- Ti₃SiB₅ in No. 63: a learned potential, on a structure that the potential relaxed and DFT didn't MLIP-relaxed volume (no DFT relaxation) 9.29 A^3/atom, MLIP formation energy (MLIP-relaxed structure, no DFT relaxation) -0.899 eV per atom, machine-learned force field energy above the hull of competing phases (MLFF-optimised geometry, not optimised by DFT) 59 meV/atom
- yttrium palladium mercury telluride (Y₂Pd₃Hg₅Te₂) in No. 38: r2SCAN meta-GGA enthalpy of formation -0.63 eV per atom
- europium(II) metaborate in No. 56: r2SCAN, without spin-orbit coupling, over all directions electron effective mass m* 0.67 mₑ
- CaAg₂SiSe₄ in No. 23: HSE06 with spin-orbit coupling calculated bandgap energy 0.80 eV